Computed values

| Compound | Space group | Case | Method | Remark | Result |
|---|---|---|---|---|---|
| Zn-site-doped ZnO (P63mc, [Ce]/([Ce]+[Zn]) = 2.78%, N_Ce = 1.2×10²¹ cm⁻³) | - | neutral dopant superlattice, lattice fixed at the undoped r2SCAN value, C_s site, without SOC | LAK on r²SCAN geometries | not checked against measurements; another form is close in energy, and other methods may prefer it | Fermi level referenced to the CBM in the charged, jellium-compensated undoped cell with as many conduction electrons 1.185 eV |
| wurtzite AlN | P63mc | Al-site W, total magnetic moment 3 μB for q = 0 and 4 μB for q = -1 | HSE06 | the spin is unsure; such barriers missed their lab check, and real ones can be far lower | classical e⁻ capture barrier (CCD curve crossing, q_initial = 0) 0.08 eV; Marcus-theory energy barrier to electron capture, initial charge 0 0.02 eV |
| W | Pm-3n | Sb diffusion by exchange with a vacancy, W-site substitutional–vacancy pair, vacancy also on the W site | r2SCAN | - | antimony Bader net charge in the minimum-energy state -0.14 e; Sb magnetic moment in the lowest-energy configuration 0 μ_B; relaxation volume in the lowest-energy state -3.7 Å^3; closest Sb-W contact in the lowest-energy structure 2.75 Å |
| isolated Au adatom on monolayer-H-covered diamond(111), one H bonded to each top C atom | - | - | transition-state theory on r²SCAN+rVV10 | this method missed its lab check on barriers; a barrier under about 0.01 eV isn't resolved; the search for paths was incomplete; the prefactor is assumed, and may be tenfold off; only a scale, as the barrier is under 3 kT | hopping rate per path in the easiest direction at 25 °C 4.9e+12 s⁻¹; hopping rate per path in the easiest direction at 100 °C 6.5e+12 s⁻¹; hopping rate per path in the easiest direction at 250 °C 9.5e+12 s⁻¹; hopping rate per path in the easiest direction at 400 °C 1.3e+13 s⁻¹ |